BaSc2Ag3 (space group #123) was studied in HSE06, where its calculated band gap equals 0.0 eV.
TaNb3AsBi3 (space group #25) was studied in HISS+SOC, where its calculated band gap equals 0.0 eV.
Ga2Al2TeSe5 (space group #8) was studied in HSE06+D3(BJ), where its calculated band gap equals 1.8 eV.
Sr3InO (space group #221) (+1% biaxial strain in the (001) plane) was studied in r2SCAN, where its calculated band gap equals 0.0 eV.
YCu4Zn2 (space group I4/mmm) was studied in HSE06, where its calculated band gap equals 0.0 eV.
Rb2KAt3 (space group #164) was studied in HSE06, where its calculated band gap equals 3.9 eV.
LuGeNO2 (space group #74) was studied in HSE06, where its calculated band gap equals 3.0 eV.
Within MVS, LuBiO4 (space group #15) is found to have a calculated band gap of 1.6 eV.
IrPtCuGa (space group #216) was studied in HSE06, where its calculated band gap equals 0.0 eV.
Within DD-r2SCANH, HF (space group #36) (at 1 GPa) is found to have a calculated band gap of 15.3 eV.
TiV6Ga (space group #38) was studied in r2SCAN, where its calculated band gap equals 0.0 eV.
Pt2CuAl (space group #123) was studied in AM05, where its calculated band gap equals 0.0 eV.
FeAuF6 (space group #148) (+1.6% biaxial strain in the (10-10) plane, other dimensions held) was studied in BLYP, where its calculated band gap equals 0.3 eV.
Mg4Mn4Si3Ge (space group #107) was studied in r2SCAN+rVV10 (remark: not the ground state), where its calculated band gap equals 0.0 eV.
rhombohedral BaTiO3 (at 10 GPa) was studied in LDA, where its calculated band gap equals 1.9 eV. Experimentally, BaTiO3 (tetragonal perovskite) at ambient pressure has a band gap of 3.2 eV (approximate value).
HfSeH2 (space group #166) was studied in vdW-DF3-opt1, where its calculated band gap equals 0.6 eV.